Simulation summary

* AuCuSn2 [P3m1], -3.6% biaxial strain in the (0001) plane: r²SCAN a-axis length 4.103 Å, unit-cell edge length c 16.36 Å, crystallographic density Dx 10.40 g cm⁻³, mean NN distance 2.662 Å, smallest first-neighbour distance of gold 2.709 Å, d_max from Au to its first coordination shell 2.996 Å
* SrHfO3 [R3m], at 20 GPa: GGA-PBEsol (remark: without LO-TO splitting) ω_max(Γ) 735 1/cm
* InAlPAs [R3m], +2.25% shear strain between [1-100] and [0001]: GGA-PBEsol calculated Eg (direct) 0.552 eV
* TaNbP2 [P-6m2], +2.25% biaxial strain in the (0001) plane: GGA-PBEsol average vF 3.565 10⁵ m/s, strain energy 13.79 meV/atom, direction-averaged in-plane stress σip (positive for tension) 6.324 GPa
* B3 ZnO, -1.5% biaxial strain in the (111) plane, other dimensions held: GGA-PBE strain energy 5.369 meV/atom, direction-averaged in-plane stress σip (positive for tension) -4.808 GPa
* Pr2NiGa12 [P4/nbm]: GGA-PBE mean atomic volume 19.2 Å3/atom
* zinc-blende AlP [F-43m], +0.8% biaxial strain in the (001) plane: GGA-PBE (remark: without LO-TO splitting) ω_max(Γ) 424 1/cm [experimental value: unstrained AlP (zincblende, F-43m): zone-centre TO phonon = 54.5 meV]
* In2GeSiO7 [Cm]: GGA-PBEsol lattice parameter b 8.771 Å, unit-cell edge length c 4.848 Å, crystallographic density Dx 5.351 g cm⁻³, mean NN distance 1.763 Å, β (conventional cell) 102.0 degrees
* HfSnS2Se2, 2D slab: GGA-PBEsol formation energy per atom -0.86 eV/atom
* Heusler AlTaRu2: GGA-PBE Poisson's ratio (Voigt–Reuss–Hill average) 0.268, longitudinal wave velocity of the polycrystalline aggregate 6.041 km s⁻¹, transverse wave speed cT in a polycrystalline solid 3.401 km s⁻¹, θD^el 459.2 K
* GaInAs2 [C2/m]: GGA-PBEsol DOS near EF (about ±0.2 eV) 0.606 states/eV per atom, average vF 7.080 10⁵ m/s
* B1 MgS, +1% biaxial strain in the (001) plane: LDA low-frequency dielectric constant 14.9 [experimental value: unstrained MgS (rock salt, Fm-3m): static permittivity = 11]
* SnGeSb4Te8, 2D slab, +1% biaxial strain in its plane: GGA-PBEsol direction-averaged hole mass mh (harmonic mean) 0.365 m_0, strain energy 1.204 meV/atom, avg. in-plane σ2D (tension > 0) 1.047 N/m
* AlGa2P3 [Imm2]: GGA-PBEsol calculated band-gap energy 1.48 eV
* zinc blende HfC [F-43m]: GW (G0W0 from PBE) (remark: doubtful: the step to a band edge, which was taken from another method's bands, may not hold here) calculated Eg (direct) 0.612 eV
* KAgTe [P4/nmm], +0.5% uniaxial strain along [100]: GGA-PBEsol (remark: without LO-TO splitting) ω_max(Γ) 133 1/cm
* Li6In5Al [P3m1], at 5 GPa: GGA-PBE DOS near EF (about ±0.4 eV) 0.159 states/eV per atom
* PdNiGe2 [P21/m], +3% biaxial strain in the (010) plane, other dimensions held: CHGNet 0.3.0 (machine-learned potential) strain energy 12.57 meV/atom, direction-averaged in-plane stress σip (positive for tension) 4.898 GPa
* K2CdMnF6 [P4/mmm]: PBE+U mean atomic volume 16.7 Å3/atom
* Ba2SnTiO6 [Amm2], +1% uniaxial strain along [001]: HSE06+D3(BJ) calculated band-gap energy 3.90 eV
* MnMgSe2 [R3m]: HSE (remark: not the ground state) maximum local spin moment 4.438 Bohr magnetons
* H4FeNiO4 [P2/m]: rVV10 formation energy per atom -0.96 eV/atom
* TlSr2AsCl2 [P-6m2], on the lattice of KSr2AsCl2: r²SCAN DOS near EF (about ±0.2 eV) 0.458 states/eV per atom
* Zr3HfO8 [P-4m2], +2% biaxial strain in the (001) plane: GGA-PBE (remark: doubtful) direction-averaged hole mass mh (harmonic mean) 1.384 m_0